Simulation summary

Q: What does r2SCAN+rVV10 give for the band of the antisymmetric C-H stretch of CH3 bonded to Si (2 modes per cell) at the reacting site after the step SiH3CH3(g) → SiH2CH3* + H* (at the two atoms of one dimer (bare Si and bare Ge)) on clean Si(001)-2×1 (2.4 nm² cell) (remark: not checked against measurements; the product may have lower forms)?
A: The IR intensity per cell with the field normal to the surface is 2.7 km/mol.

Q: What does rev-vdW-DF2 give for the band of the C-H stretch of CH bonded to two C and Ru (4 modes per cell) at the reacting site after the step C5H5* → C5H4* + H* (earlier: Cp is adsorbed alone) on bare Ru(0001) surface (1.0 nm² cell) (remark: not checked against measurements; the product may have lower forms)?
A: The IR intensity per cell with the field normal to the surface is 0.2 km/mol.

Q: What does r2SCAN+rVV10 give for the band of the bend of CH bonded to two C (mixed with the rock of CH3 bonded to O; the 2nd highest in wavenumber of 8 such; 2 modes per cell) at the reacting site after the step O-H* + SiPh(OMe)3 → O-SiPh(OMe)2* + MeOH on α-cristobalite SiO2(101) with 4.9 single silanols per nm² (1.6 nm² cell) (remark: not checked against measurements; the product may have lower forms)?
A: The IR intensity per cell with the field normal to the surface is 1.4 km/mol.

Q: What does r2SCAN+rVV10 give for the band of the Ru-O stretch of OH bonded to Hf and Ru (mixed with the bend of OH bonded to Hf and Ru; one mode per cell) at the reacting site after the step O-H* + Ru(EtCp)(dmpd) → O-Ru(EtCp)* + Hdmpd (dmpd = 2,4-dimethylpentadienyl) on hydroxylated (-111) face of monoclinic-phase HfO2 with singly coordinated OH at 2.3 nm⁻² and bridging OH at 2.3 nm⁻² (1.3 nm² cell) (remark: not checked against measurements; the product may have lower forms; less sure, as it couples to atoms that were held)?
A: The IR intensity per cell with the field normal to the surface is 7.4 km/mol.

Task: estimate the r2SCAN+rVV10 result for the band of the bend of OH bonded to two Al (mixed with the bend of OH bonded to two Al and Hf; the highest in wavenumber of 3 such; one mode per cell) at the reacting site before the step O-H* + (O)2HfCl2* → (O)3HfCl* + HCl (earlier: HfCl4 binds at O-H and loses Cl as HCl, then the grafted group loses Cl as HCl to another O-H) on hydroxylated α-Al2O3(0001), with 15.3 bridging OH per nm² (1.4 nm² cell) (remark: not checked against measurements).
Answer: IR intensity per cell with the field normal to the surface 0.0 km/mol

Q: What does PBEsol give for the band of the C-C stretch of CH3 bonded to C (one mode per cell) at the reacting site before the step Et* + H* → C2H6 (earlier: C2H6 dissociates at a bond to H) on bare Mo(110) (1.1 nm² cell) (remark: not checked against measurements)?
A: The IR intensity per cell with the field normal to the surface is 0.0 km/mol.

Q: What does PBEsol give for the band of the N-H stretch of weakly hydrogen-bonded NH2 bonded to Hf and Si (the lower in wavenumber of 2 such; one mode per cell) at the reacting site after the step N-H* + HfBr4 → N-HfBr3* + HBr on β-Si3N4(0001) covered with NH2 (6.0 nm⁻²) and NH (6.0 nm⁻²) (1.5 nm² cell) (remark: not checked against measurements; the product may have lower forms; rough, from few k-points)?
A: The IR intensity per cell summed over both in-plane directions is 68 km/mol.

Task: estimate the r2SCAN+rVV10 result for the band of the symmetric Cu-N stretch of N bonded to two C and two Cu (mixed with the motion of the slab's own bonds; one mode per cell) at the reacting site after the step SiMe3(NMe2) → SiMe3* + NMe2* on bare Cu(100) (1.0 nm² cell) (remark: not checked against measurements; the product may have lower forms).
Answer: IR intensity per cell with the field normal to the surface 1.7 km/mol

Q: What does r2SCAN+rVV10 give for the band of the bend of OH bonded to two Zn (mixed with the bend of OH bonded to Ga; the higher in wavenumber of 2 such; one mode per cell) at the reacting site before the step O-H* + O-AlMe2* → (O)2AlMe* + CH4 (earlier: AlMe3 monomer binds at O-H and loses Me as CH4) on amorphous InGaZnO4 with 6.9 OH/nm² (1.2 nm² cell) (remark: not checked against measurements; one small patch, and a learned potential made the glass; noisy force constants)?
A: The IR intensity per cell with the field normal to the surface is 0.5 km/mol.

Q: What does rev-vdW-DF2 give for the band of the umbrella of CH3 bonded to Al and Rh (one mode per cell) at the reacting site before the step Cl* + AlMe2* → AlMe2Cl (earlier: AlMe2Cl monomer dissociates at its bond to Cl) on bare Rh(111) (1.0 nm² cell) (remark: not checked against measurements)?
A: The IR intensity per cell with the field normal to the surface is 0.2 km/mol.

Q: What does PBEsol give for the band of the antisymmetric Si-C stretch of CH3 bonded to Si (mixed with the rock of CH3 bonded to Si; 2 modes per cell) at the reacting site after the step SiMe3(NMe2) → SiMe3* + NMe2* on uncovered hexagonal La2O3(0001) (1.2 nm² cell) (remark: not checked against measurements; the product may have lower forms; rough, from few k-points)?
A: The IR intensity per cell summed over both in-plane directions is 2.1 km/mol.

Q: What does PBEsol give for the band of the rock of CH3 bonded to Si (mixed with the antisymmetric Si-C stretch of CH3 bonded to Si; Si-C stretch of CH3 bonded to Si; the 3rd highest in wavenumber of 3 such; 2 modes per cell) at the reacting site after the step O-H* + SiMe3(NMe2) → O-SiMe3* + HNMe2 on 4H-SiC(0001), with one OH on each top Si atom (1.0 nm² cell) (remark: not checked against measurements; an idealized termination; the product may have lower forms; rough, from few k-points)?
A: The IR intensity per cell summed over both in-plane directions is 0.9 km/mol.

Task: estimate the PBEsol result for the band of the scissor of SH2 bonded to Zn (3 modes per cell) at the reacting site before the step S-H* + MoO2Cl2 → S-MoO2Cl* + HCl on zinc-blende ZnS(110) with 1 ML of H2S (one per surface Zn), one-third dissociated into SH and H (1.2 nm² cell) (remark: not checked against measurements).
Answer: IR intensity per cell with the field normal to the surface 6.3 km/mol

Task: estimate the rev-vdW-DF2 result for the band of the Hf-N stretch of N bonded to two C and Hf (mixed with the rock of CH3 bonded to N; symmetric N-C stretch of CH3 bonded to N; 2 modes per cell) at the reacting site after the step S-H* + Hf(NMe2)4 → S-Hf(NMe2)3* + HNMe2 on Ge(100)-2×1 saturated with one SH and one H per dimer (SH groups aligned on one side of the row) (1.3 nm² cell) (remark: not checked against measurements; the product may have lower forms).
Answer: IR intensity per cell with the field normal to the surface 4.2 km/mol